First-principles data

formula & case & functional & remark & result \\
\hline
amorphous InGaZnO4 & O atom (bonded to 1 In and 2 Ga; 3.20 Å from the defect) at an O vacancy (charge 0; the missing O was bonded to 3 In and 1 Ga; nearest metals Ga at 1.4 Å, In at 1.9 Å, In at 2.2 Å, In at 2.6 Å and Ga at 3.4 Å) & r2SCAN & such values missed their lab check; a learned potential made the glass & quadrupole coupling C_Q of ¹⁷O 2.85 MHz; field-gradient asymmetry η 0.75 \\
single N-for-Si substitution in the surface plane of Ti$_5$Si$_3$(0001) with mixed Si/Ti termination & - & rev-vdW-DF2 & - & height of N above the clean surface's top atoms -0.51 Å; displacement of N from the lattice site 0.76 Å; distance from N to the nearest Ti 2.04 Å; Bader charge of N -1.65 e; largest displacement of a host atom 0.55 Å \\